Simulation summary

LaScSn (I4/mmm)
functional: DFT (r2SCAN)
colour CIELAB (L*): 73
colour CIELAB (a*): 2
colour CIELAB (b*): 5
colour CIELAB (C*): 5

Na$_{2}$Ag$_{3}$OsO$_{6}$ (C2/m)
functional: DFT (r2SCAN)
field gradient Vzz (Na): 0.64 ×10²¹ V/m²
field gradient's asymmetry (Na): 0.00
quadrupole coupling size (Na): 1.62 MHz
highest NQR line (Na): 0.809 MHz

FeCoP (Pnma)
functional: DFT (r2SCAN)
field gradient Vzz (Fe): -5.98 ×10²¹ V/m²
field gradient's asymmetry (Fe): 0.83
field gradient Vzz (Co): -0.71 ×10²¹ V/m²
field gradient's asymmetry (Co): 0.65
quadrupole coupling size (Co): 7.25 MHz
highest NQR line (Co): 1.48 MHz

RbCoIrS$_{3}$ (P2$_{1}$/m)
functional: DFT (r2SCAN)
mean electron mass: 11.00 m_e

Nb$_{4}$V$_{2}$Ge$_{3}$C$_{3}$ (C2/c)
functional: DFT (r2SCAN)
mean Bader basin volume (Nb): 12.8 Å³
mean Bader basin volume (V): 9.3 Å³
mean Bader basin volume (Ge): 19.3 Å³
mean Bader basin volume (C): 11.4 Å³

Ni4In (I4/m)
functional: DFT (r2SCAN)
states at the Fermi level: 1.00 per eV per atom

Cs$_{2}$PtTeO$_{6}$ (P-3m1)
functional: r²SCAN shifted to the HSE06 gap
refractive index at long wavelengths: 1.87
electronic permittivity: 3.50
refractive index at 589 nm: 1.91
birefringence at long wavelengths: 0.292
birefringence at 589 nm: 0.327
Abbe number: 29

Ag$_{2}$Zn$_{4}$Al$_{3}$ (P3m1)
functional: DFT (r2SCAN)
energy of formation: 0.06 eV/atom